Calculated properties

Q: What does DFT-HSE06 give for wurtzite-structure Ga0.75Sc0.25N with 8.33% of its cation sites occupied by Y (σ = 0, monodomain, single SQS configuration, Ga32Sc12Y4N48) (remark: the same calculation in r2SCAN+rVV10 missed its lab check)?
A: The piezoelectric charge coefficient (d33) is 13.7 pm/V, the piezoelectric charge coefficient (d31) is -5.2 pm/V, the piezoelectric charge coefficient (d15) is -3.4 pm/V and the d33,f of a substrate-clamped film along the c axis is 8.23 pm/V.

Q: What does r2SCAN+rVV10 give for the reaction O-[C3H9Si]* + Mo(NMe2)4 → O-Mo(NMe2)3* + [C3H9Si]NMe2 (Mo(NMe2)4 = tetrakis(dimethylamido)molybdenum) at a full inhibitor layer of (dimethylamino)trimethylsilane (bound by SiMe3(NMe2) + H* → SiC3H9* + C2H7N; 2.8 per nm²) on a-SiO2 with a surface OH coverage of 4.1 per nm² (1.45 nm² of surface per supercell) (remark: one patch of a glass that a learned potential made; the slab has a lower form)?
A: The Si–N distance of the forming or breaking bond in the activated complex is 1.90 Å, the Mo–O distance of the forming or breaking bond in the activated complex is 2.40 Å, the Si–O distance of the forming or breaking bond in the activated complex is 2.34 Å and the Mo–N distance of the forming or breaking bond in the activated complex is 2.20 Å.

Q: What does r2SCAN+rVV10 give for pseudomorphic Al/Ir(110) (3 atomic layers)?
A: The work function is 4.25 eV, the nearest-neighbor distance from the first layer to substrate Ir is 2.57 Å, the mean Bader charge per first-layer atom is 1.88 e and the unsigned Hirshfeld spin moment per atom in the outermost layer is 0.00 μ_B.

Task: estimate the r2SCAN+rVV10//rev-vdW-DF2 result for Zn–Cl bond cleavage in adsorbed ZnCl on Cu(111), leaving Zn* and Cl* (remark: this method puts whole depositions too far uphill).
Answer: Δ_rE for separately adsorbed species 0.11 eV

Q: What does r2SCAN-D4/SMD//B3LYP-D4 give for H3PO4-assisted aqueous Si–N bond hydrolysis at Si(OH)2-NH in the cyclic silicon nitride cluster model Si(OH)2NH(SiH2NH) (3 additional explicit H₂O, etchant at 1 mol L⁻¹, associative reaction path) (remark: this method missed its lab check; the change with temperature is unreliable; ωB97M-V's Si-N barriers are far below those from measured etch rates)?
A: The log10 of the Eyring rate constant per bond (s⁻¹) at 80 °C and 1 M etchant is 9.8 and the log10 of the Eyring rate constant per bond (s⁻¹) at 160 °C and 1 M etchant is 8.6.

Q: What does r2SCAN+rVV10 give for ZrO2 with the tetragonal P42/nmc structure (0% biaxial strain relative to the polar phase's (011) plane, lowest-energy orientation for this phase) (remark: not checked against measurements)?
A: The pseudocubic short-axis length is 5.074 Å, the length of the middle pseudocubic axis is 5.074 Å and the longest pseudocubic lattice constant is 5.271 Å.

Task: estimate the RPBE//rev-vdW-DF2 result for the reaction RuH* + H* → Ru* + H2* on Ru/Si-terminated CsCl-type RuSi(110) (remark: a lower path, on which other bonds change too, may exist).
Answer: transition-state energy relative to the separately adsorbed reactants 1.26 eV

Task: estimate the ωB97M-V//ωB97X-D3(BJ) result for the gas-phase dissociation WOCl4(PMe3)⁻ → WCl4(PMe3) + O⁻ (remark: not checked against measurements).
Answer: energy of dissociation at 0 K 7.24 eV

Task: estimate the ωB97M(2)//PBE0-D3(BJ) result for the gas-phase reaction [BMe2(OH)]2 → 2 BMe2(OH) (remark: not checked against measurements; the dimer is a loose pair).
Answer: ΔH_298K of dissociation 19.4 kJ/mol

Task: estimate the rev-vdW-DF2 result for TiNBr2 on the mixed nitrogen/titanium-terminated TiN (100) surface.
Answer: Bader net charge Q_ads -0.75 e, ΔΦ upon adsorption (1 adsorbate per 1.07 nm²) 1.08 eV and upper end of the adsorbate's harmonic vibrational spectrum 842 1/cm

Q: What does transition-state theory on r2SCAN+rVV10 give for the reaction [C2H3O2]* + WF6 → F* + [C2H3O2]WF5 at a full inhibitor layer of acetic acid (bound by AcOH + NH2* → C2H3O2* + NH3; 4.3 per nm²), less one molecule per cell, on NH2/NH-terminated amorphous Si3N4 (4.3 NH2/nm², 4.3 NH/nm²) (1.16 nm² supercell, gas pressure 10 Pa) (remark: not checked against measurements; a higher saddle may lie on the way; an unconfirmed saddle; its edge-sharing tetrahedra may be unusually reactive; one patch of a glass that a learned potential made; the slab has a lower form; with estimated vibrations)?
A: The log10 of the prefactor of the reaction from the adsorbed state in s⁻¹ at 400 °C is 13.3 and the log10(k/s⁻¹) from the adsorbed state at 400 °C is 0.4.

Task: estimate the RPBE result for migration of the Pt_{Mo}–v_{Mo} pair in body-centered cubic Mo (path: the lowest for long-range travel).
Answer: migration barrier E_m 1.31 eV

Q: What does PBEsol on r2SCAN geometries give for a copper atom occupying a tantalum lattice site in N5Ta4 [I4/m] (remark: not checked against measurements)?
A: The defect formation energy of dissolved Cu, chemical potentials fixed by bulk Cu and bulk Ta is 3.88 eV.

Q: What does r2SCAN+rVV10 give for Y-P co-doped m-HfO2 (P21/c), 9.38 cat% Y and 9.38 cat% P (fully relaxed, single Hf26Y3P3O64 SQS) (remark: not checked against measurements)?
A: The average high-frequency dielectric constant ε_∞ is 4.30.

Task: estimate the r2SCAN-D4//PBE0-D3(BJ) result for the gas-phase reaction InMe2(StBu) → InMe2(SH) + Me2C=CH2 (remark: not checked against measurements).
Answer: reaction enthalpy change, ΔH_rxn (298 K) 64.2 kJ/mol

Task: estimate the optB88-vdW//rev-vdW-DF2 result for CH3Cl adsorbed on Ni(111) (remark: the same calculation in rev-vdW-DF2 missed its lab check).
Answer: E_ads (negative if bound) -0.53 eV and formation energy taking CH4(g), HCl(g) and H2(g) as reference states 0.30 eV

Q: What does scalar-relativistic CCSD(T) give for a neutral Zr atom interacting with a neutral Cs atom in vacuum (collision treated classically, repulsive wall only, lowest state found, as a function of relative translational energy) (remark: not checked against measurements; less sure, as one determinant describes the pair poorly)?
A: The momentum transfer cross-section σ_mt at a collision energy of 100 eV is 5.99 Å², the momentum transfer cross-section σ_mt at a collision energy of 300 eV is 3.67 Å², the momentum transfer cross-section σ_mt at a collision energy of 1000 eV is 1.95 Å² and the momentum transfer cross-section σ_mt at a collision energy of 3000 eV is 1.04 Å².

Task: estimate the r2SCAN+rVV10//rev-vdW-DF2 result for the reaction Nb(CH2)* → Nb* + CH2* on Si-terminated NbSi2(10-12) (remark: this method puts whole depositions too far uphill; the surface itself rearranges).
Answer: Δ_rE for separately adsorbed species -0.15 eV

Task: estimate the transition-state theory with Eckart tunneling on PBE0-D3(BJ)//ωB97X-D3(BJ) result for the ligand redistribution TiF4(g) + Si2H6(g) → TiHF3(g) + SiH3SiH2F(g) (remark: not checked against measurements).
Answer: log₁₀[k_∞(100 °C)/(cm³ molec⁻¹ s⁻¹)] -28.7, log₁₀[k_∞(200 °C)/(cm³ molec⁻¹ s⁻¹)] -25.5, log₁₀[k_∞(300 °C)/(cm³ molec⁻¹ s⁻¹)] -23.4 and log₁₀[k_∞(400 °C)/(cm³ molec⁻¹ s⁻¹)] -21.9

Task: estimate the optB88-vdW//rev-vdW-DF2 result for CH3OH* dissociation to CH2OH* + H* at the (10-15) surface of ruthenium (remark: not checked against measurements).
Answer: Δ_rE for separately adsorbed species -0.37 eV

Q: What does DD-PBE0 on HSE06 geometries give for an aluminum atom occupying a zinc lattice site paired with a missing zinc atom in wurtzite OZn (charge +1, spin 1, about Cs symmetry, nucleus: Al with 4 O at 1.73 to 1.81 Å, part of the defect, 4.8 Å from the atom with the most spin) (remark: the isotropic part lacks core polarization)?
A: The a_iso(²⁷Al) is -0.24 MHz and the ²⁷Al dipolar hyperfine coupling b (A_∥ = a_iso + 2b) is 0.14 MHz.

Q: What does LAK on r2SCAN geometries give for an O atom (bonded to 4 In at 2.12 to 2.28 Å) in amorphous In-Ga oxide (In:Ga = 3:1) (defect-free, quenched sample 1) (remark: such values missed their lab check; a learned potential made the glass)?
A: The ¹⁷O quadrupolar coupling constant C_Q is -2.06 MHz.

Q: What does ωB97M-V/SMD//B3LYP-D4 give for the aqueous cleavage of the Si-O bond of Si(OH)2-O in the ring Si(OH)2O(Si(OH)2O)3 (a cluster model of SiO2) by water (3 further explicit waters, in pure water, associative path) (remark: this method missed its lab check)?
A: The relative Gibbs energy of the pre-reactive complex (25 °C, separated reactants as zero) is -7.9 kJ/mol, the Gibbs free energy of the first transition state (Si-O bond formation) relative to the separated reactants at 25 °C is 40.4 kJ/mol, the relative free energy ΔG of the adduct IM1 at 25 °C (separated reactants taken as zero) is 35.9 kJ/mol, the Gibbs free energy of the second intermediate (adduct) relative to the separated reactants at 25 °C is 71.6 kJ/mol, the ΔG‡ for H transfer via TS3 measured from the separated reactants at 25 °C is 74.0 kJ/mol and the Gibbs free energy of the third intermediate (adduct) relative to the separated reactants at 25 °C is 62.2 kJ/mol.

Task: estimate the PBEsol on r2SCAN+rVV10 geometries result for paired Al_Hf and V_O at the 180° DW on (100) in o-Hf0.5Zr0.5O2 (Pca2_1) (flipped tetragonal pattern, in-register polar layers, cation layers alternate along c, pair at (0, 0, 0) and (-0.25, -0.25, 0.25) of nonpolar parent cell, total charge +1, O site CN 3, DW area 51 Å²/pair) (remark: not checked against measurements; the wall slides freely from some places; uncorrected for its images' field, which can attract the wall).
Answer: binding energy between defect and domain wall, E_b > 0 for attraction 0.703 eV

Task: estimate the harmonic transition-state theory on RPBE//rev-vdW-DF2 result for the surface reaction Mo(OH)Cl(ads) → Mo(OH)(ads) + Cl(ads) on the Mo/N-terminated (001) plane of β-Mo2N.
Answer: log10 of the forward rate coefficient in s⁻¹ at 200 °C 7.7, log10 of the forward rate coefficient in s⁻¹ at 300 °C 8.8, log10 of the forward rate coefficient in s⁻¹ at 400 °C 9.6 and log10(k_rev/s⁻¹) at 300 °C, per site at unit coverages 9.8

Task: estimate the ωB97M-V//ωB97X-D3(BJ) result for the gas-phase dissociation SiF2(OiPr)⁺ → SiF(OiPr) + F⁺ (remark: not checked against measurements).
Answer: energy of dissociation at 0 K 14.28 eV

Q: What does r2SCAN+rVV10 give for H2 adsorbed on O-Ru(CO)3(tmm·H)* on amorphous TiO2 (4.1 OH nm⁻²) formed by chemisorption of Ru(tmm)(CO)3 at a surface O-H site (1.46 nm² of surface per supercell) (remark: one patch of a glass that a learned potential made)?
A: The Δμ_z of the cell on adsorption, with z along the outward normal and positive meaning positive end outward is -0.03 e Å, the shift in the adsorption energy due to zero-point vibrations is 0.09 eV and the harmonic adsorption entropy at 250 °C and 1 bar is -91 J/(mol K).

Q: What does HISS give for the oxygen vacancy near the interface between amorphous Al2O3 and ZnO(11-20) (5.3 Å into the amorphous Al2O3 from interface 1, total charge +1, reaction: H in the O vacancy → the vacancy + H on a nearby anion) (remark: one path at one site in one model; not checked against measurements)?
A: The activation energy of the forward reaction is 3.12 eV.

Task: estimate the HSE06-D3(BJ)//r2SCAN+rVV10 result for the reaction PH3(g) + Cl* → PH2* + HCl(g) (exchange with a surface group; the two bonds swap partners) at a surface Si atom that is rebonded to a step on Cl-covered Si(001)-2×1 with rebonded SB steps (slab model with a 4.73 nm² lateral cell) (remark: not checked against measurements; a higher saddle may lie on the way; includes a rearrangement after desorption; the saddle covers only a later part of the step).
Answer: overall energy barrier including desorption (largest rise from any state to a later one) 0.94 eV

Task: estimate the PBE0-D3(BJ)//ωB97X-D3(BJ) result for the gas-phase dissociative ionization e⁻ + InMe(NCO) → In(NCO) + CH3⁺ + 2 e⁻ (remark: not checked against measurements).
Answer: thermodynamic threshold energy at 0 K 10.66 eV

Task: estimate the PBE0-D3(BJ) result for the gas-phase reaction WF5 + SiH4 → WHF4 + SiH3F.
Answer: magnitude of the imaginary frequency at the transition state 289 1/cm, interatomic distance between silicon and hydrogen in the transition state, for the bond that breaks 1.750 Å, interatomic distance between tungsten and fluorine in the transition state, for the bond that breaks 2.045 Å, transition-state W-H bond length (bond being formed) 1.834 Å and transition-state F-Si bond length (bond being formed) 1.892 Å

Task: estimate the ωB97X-D3(BJ) result for gaseous Sb(OMe)2 (name: dimethoxoantimony).
Answer: r(Sb-O) (center to ligand) 1.953 Å and angle O-Sb-O 97 °